DFT results

When TiCoNiZn (I-4m2) is calculated with DFT-PBEsol, the B_0 is 191 GPa.
When intermetallic VWIrRh5 (Amm2, orthorhombic) is calculated with DFT (r2SCAN), the formation enthalpy is -0.38 eV/atom.